DFT results

Q: What does DLPNO-CCSD(T)/CBS//B3LYP-D4 plus ωB97M-V/SMD solvation give for the reaction NH<sub>2</sub>OH + SiH<sub>2</sub>(SiH<sub>3</sub>)<sub>2</sub> → SiH<sub>2</sub>(ONH<sub>2</sub>)(SiH<sub>3</sub>) + SiH<sub>4</sub> in aqueous solution (non-ionized species at 1 mol·L⁻¹ in pure water, solvent not modeled explicitly) (remark: checked against only a few measurements)?
A: The free-energy change ΔG from reactants to products at 25 °C is -59.5 kJ mol⁻¹.